| Compound | Symmetry | Functional | Calculated E_g^dir [eV] | experiment |
|---|---|---|---|---|
| Bi2S3 (bismuth sulphide) | R-3 | DFT-PBE | 0.973 | Bi2S3 (Pnma): smallest direct gap 1.7 eV (electrodeposited film) |